{"compound": "Cu3Te2", "space_group": "No. 113", "method": "r²SCAN", "absorptive part of the interband relative permittivity at 3 eV": 8.5, "absorptive part of the interband relative permittivity at 5 eV": 8.9}
{"compound": "Li3Sc3TiSe8", "space_group": "No. 166", "method": "r²SCAN", "nearest-neighbour bond length d(Ti–Se) [Å]": 2.60, "nearest-neighbour bond length d(Sc–Se) [Å]": 2.70, "nearest-neighbour bond length d(Li–Se) [Å]": 2.75}
{"compound": "PdPt4Ag", "space_group": "P4/mmm", "method": "r²SCAN", "absorptive part of the interband relative permittivity at 0.5 eV": 156, "absorptive part of the interband relative permittivity at 0.75 eV": 84, "absorptive part of the interband relative permittivity at 1 eV": 55, "absorptive part of the interband relative permittivity at 1.25 eV": 41, "absorptive part of the interband relative permittivity at 1.5 eV": 33, "absorptive part of the interband relative permittivity at 2 eV": 19}
{"compound": "Y4BiSe2", "space_group": "No. 63", "method": "r2SCAN+rVV10", "Y 4d PDOS at EF (states/eV/Y atom)": 0.66, "Bi 6s PDOS at EF (states/eV/Bi atom)": 0.013, "Bi 6p PDOS at EF (states/eV/Bi atom)": 0.048, "Se 4p PDOS at EF (states/eV/Se atom)": 0.047}
{"compound": "Ba2Ag3ZnAl4", "space_group": "No. 115", "method": "r²SCAN", "bare intraband plasma frequency ħω_p [eV]": 4.47, "smallest eigenvalue of the unscreened plasma frequency tensor [eV]": 3.74, "lowest plasmon frequency [eV]": 10.30, "−ε1/ε2 at 633 nm": 0.66, "solar absorptance of an opaque sample [%]": 34, "light transmittance τv of a 10 nm layer [%]": 32}
{"compound": "Fe2RhPt", "space_group": "No. 47", "method": "r²SCAN", "mean Fe Bader volume [Å³]": 10.0, "mean Rh Bader volume [Å³]": 15.9, "mean Pt Bader volume [Å³]": 18.1}
{"compound": "NbNiP2", "space_group": "P63/mmc", "method": "r²SCAN", "occupation n_4d per Nb atom": 4.4, "normalized first moment of the occupied Nb 4d projected density of states about EF [eV]": -2.80, "occupation n_3d per Ni atom": 8.8, "normalized first moment of the occupied Ni 3d projected density of states about EF [eV]": -2.86, "occupation n_3p per P atom": 3.6, "normalized first moment of the occupied P 3p projected density of states about EF [eV]": -4.20}
{"compound": "Cr", "space_group": "No. 229", "method": "r²SCAN", "mean Bader effective charge QB of Cr [e]": 0.00}
{"compound": "SrGd2Al2O7", "space_group": "I4/mmm", "method": "r²SCAN", "mh* (ab plane) [m_0]": 1.4, "mh* along c [m_0]": 3.2}
{"compound": "Ca2V3O8", "space_group": "No. 173", "method": "r2SCAN+U", "m*_DOS (electrons) [m_0]": 14, "Nc at 300 K [cm⁻³]": 1.2e+21, "energy difference from the first conduction band to the next with the same spin [eV]": 0.00, "hole effective mass [m_0]": 8.8, "density of states effective mass of holes [m_0]": 9.9, "Nv at 300 K [cm⁻³]": 7.8e+20}
{"compound": "LaCoRu", "space_group": "Imma", "method": "r²SCAN", "mean La Bader volume [Å³]": 19.9, "mean Co Bader volume [Å³]": 15.1, "mean Ru Bader volume [Å³]": 19.7}
{"compound": "Ba5MgAg4", "space_group": "No. 123", "method": "r²SCAN", "absorptive part of the interband relative permittivity at 3 eV": 7.8, "absorptive part of the interband relative permittivity at 5 eV": 3.9}
{"compound": "ScMoAl", "space_group": "No. 38", "method": "r²SCAN", "resistivity–mean free path product along the worst axis [×10⁻¹⁶ Ω m²]": 41.2}
{"compound": "Tl2Pb(SeO4)2", "space_group": "No. 166", "method": "r2SCAN+rVV10", "occupation n_6p per Pb atom": 0.8, "barycentre of the filled part of the Pb 6p band referenced to the valence band edge Ev [eV]": -3.30, "occupation n_4p per Se atom": 1.4, "barycentre of the filled part of the Se 4p band referenced to the valence band edge Ev [eV]": -5.60, "occupation n_2p per O atom": 4.8, "barycentre of the filled part of the O 2p band referenced to the valence band edge Ev [eV]": -2.55}
{"compound": "TaV4W", "space_group": "F-43m", "method": "r²SCAN", "occupation n_5d per Ta atom": 4.0, "normalized first moment of the occupied Ta 5d projected density of states about EF [eV]": -1.79, "occupation n_3d per V atom": 4.0, "normalized first moment of the occupied V 3d projected density of states about EF [eV]": -1.45, "occupation n_5d per W atom": 4.9, "normalized first moment of the occupied W 5d projected density of states about EF [eV]": -1.91}
{"compound": "RbCd(CO3)F", "space_group": "No. 187", "method": "r²SCAN", "mh* (ab plane) [m_0]": 4.9}